Simulation summary

When HfMn6Ge6 [P6/mmm] is calculated with DFT-PBEsol, the crystal density is 8.925 g/cc, the mean nearest-neighbour distance is 2.500 angstrom, the lattice parameter a is 5.036 angstrom, the lattice constant c is 7.997 angstrom and the mean first-shell distance at the Ge site is 2.682 angstrom.
We ran DFT-PBEsol on TaAsO [P21/c] and found that its crystal density is 9.889 g/cc, its mean nearest-neighbour distance is 2.210 angstrom, its lattice parameter a is 6.091 angstrom, its b is 5.643 angstrom, its lattice constant c is 5.391 angstrom and its lattice parameter β (conventional cell) is 99.81 degrees.